{"compound": "FeRhNi2", "space_group": "P4/mmm", "method": "PET-OMat-S (machine-learned potential)", "volume per atom [Å³ per atom]": 12.1}
{"compound": "delafossite CuInO2", "space_group": "R-3m", "system": "-1% uniaxial strain along [1-100]", "method": "SevenNet-l3i5+D3(BJ) (machine-learned potential)", "softest optical mode frequency at q = 0 (negative if unstable) [cm⁻¹]": 120.0}
{"compound": "RbLiHgTe2", "space_group": "#119", "method": "AM05", "softest optical mode frequency at q = 0 (negative if unstable) [cm⁻¹]": 44.48}
{"compound": "BaSrAu2Si2", "space_group": "#187", "method": "r²SCAN", "enthalpy of formation [eV per atom]": -0.69}
{"compound": "Rh2NiCu5", "space_group": "#12", "method": "v2-sregTM", "D(E) averaged from about 0.2 eV below to about 0.2 eV above E_F [states/eV per atom]": 0.745, "spin polarization P close to the Fermi level [%]": -21.70, "max. atomic spin moment m_s [μB]": 0.386}
{"compound": "SrCu2GeS4", "space_group": "#154", "system": "+4.5% [11-20] uniaxial strain, lateral dimensions fixed", "experimental value": "unstrained SrCu2GeS4 (trigonal): band gap 2.8 eV", "method": "N12", "calculated band-gap energy [eV]": 1.29}
{"compound": "OsFeP2", "space_group": "P21/m", "method": "r²SCAN", "remark": "doubtful: it includes the strain energy of another functional's geometry", "enthalpy of formation [eV per atom]": -0.32}
{"compound": "CuBiSb", "space_group": "#107", "method": "r²SCAN+D3(BJ)", "calculated density [g/cm^3]": 9.283, "avg. NN distance r_NN [Å]": 2.835, "cell length a [Å]": 3.365, "lattice parameter c [Å]": 12.46, "mean distance between the bismuth site and the 13 closest atoms [Å]": 3.382}
{"compound": "BaSr2O3", "space_group": "Immm", "system": "Immm order", "method": "MACE-MPA-0 (machine-learned potential)", "volume per atom [Å³ per atom]": 19.0}
{"compound": "PdAu6In", "space_group": "#139", "method": "PET-OMat-S (machine-learned potential)", "elastic stiffness coefficient c44 [GPa]": 19.38, "VRH Poisson's ratio": 0.436, "longitudinal sound velocity v_l (polycrystalline) [km/s]": 3.022, "S-wave velocity of the polycrystalline material [km/s]": 1.019, "Θ_D (elastic) [K]": 131.7}
{"compound": "Sc2Ge2O5", "space_group": "P-3m1", "method": "r²SCAN", "median optical transition energy [eV]": 5.221}
{"compound": "HfRh4In2Si", "space_group": "#123", "system": "(001) biaxial strain, ε = +1%", "method": "GGA-PBEsol", "volume per atom [Å³ per atom]": 15.5}
{"compound": "Ag4InSn2Sb", "space_group": "Pmm2", "method": "HSE", "remark": "doubtful: it relaxed to a cell whose proportions differ from the given one's by over 8%", "volume per atom [Å³ per atom]": 22.1}
{"compound": "Sr2SnS3", "space_group": "#15", "method": "GGA-PBEsol", "average high-frequency dielectric constant": 7.476, "static refractive index n(0) averaged over directions": 2.734}
{"compound": "V5Cr4", "space_group": "I4/mmm", "method": "GGA-PBEsol", "enthalpy of formation [eV per atom]": -0.08}
{"compound": "ZrTi2NiSi4", "space_group": "Pm", "system": "-1.2% biaxial strain in the (001) plane", "method": "PET-OMat-S (machine-learned potential)", "volume per atom [Å³ per atom]": 15.6}
{"compound": "Ca2AgSbS4", "space_group": "#74", "system": "ordered Imma structure with 62% unlike-atom pairs", "method": "LDA (VWN)", "remark": "doubtful: it includes the strain energy of another functional's geometry", "total-energy difference E − E(ordered P2/m) [meV atom⁻¹]": -21.41}
{"compound": "WCu2Zn", "space_group": "P4/mmm", "method": "r²SCAN", "remark": "without LO-TO splitting", "highest phonon wavenumber at q = 0 (without LO–TO splitting) [cm⁻¹]": 236}
{"compound": "CaYLi2In2", "space_group": "#164", "method": "PET-OMat-S (machine-learned potential)", "elastic stiffness coefficient c44 [GPa]": 15.07, "VRH Poisson's ratio": 0.259, "longitudinal sound velocity v_l (polycrystalline) [km/s]": 3.691, "S-wave velocity of the polycrystalline material [km/s]": 2.105, "Θ_D (elastic) [K]": 236.7}
{"compound": "Cs2SnCl5Br", "space_group": "I4mm", "system": "on the lattice of Cs2GeCl5Br", "method": "r²SCAN+D3(BJ)", "CBM effective mass [m_0]": 0.52}
{"compound": "Sn3Te", "space_group": "#123", "method": "WC", "remark": "doubtful", "D(E) averaged from about 0.2 eV below to about 0.2 eV above E_F [states/eV per atom]": 0.504, "mean carrier speed at the Fermi energy [10⁵ m/s]": 7.711}
{"compound": "Cu3AgCd2Si2Se8", "space_group": "#5", "method": "GGA-PBEsol", "remark": "doubtful: the gap is so narrow that the bands may be inverted", "orientationally averaged effective hole mass (harmonic average) [m_0]": 0.160}
{"compound": "ScNaSnS4", "space_group": "#74", "method": "r²SCAN", "CBM effective mass [m_0]": 0.26}
{"compound": "Ti6NbWFe4", "space_group": "#139", "method": "r²SCAN", "calculated density [g/cm^3]": 7.745, "avg. NN distance r_NN [Å]": 2.595, "cell length a [Å]": 4.191, "lattice parameter c [Å]": 19.22, "mean distance between the niobium site and the 14 closest atoms [Å]": 2.931}